First-principles data

near-interface Ga vacancy in an a-HfO2/a-InGaZnO4 stack, 1.0 Å from interface 1 on the amorphous InGaZnO4 side by HISS (remark: one site in one model; a metastable level in HSE06; includes a wider rearrangement of the stack; an unsure charge correction; the same calculation in HSE06 missed its lab check) -> (+3/+2) charge transition level above the VBM of amorphous InGaZnO4 2.02 eV
N on O's site near the interface of amorphous Al2O3 on amorphous InGaZnO4, 5.2 Å into the amorphous Al2O3 from interface 2, at a site bonded to 3 Al by HISS (remark: one site in one model; a metastable level in HSE06; includes a wider rearrangement of the stack; not converged with the cell's size; the same calculation in HSE06 missed its lab check) -> (+2/+1) charge transition level above the VBM of amorphous InGaZnO4 2.79 eV, (+1/0) charge transition level above the VBM of amorphous InGaZnO4 2.59 eV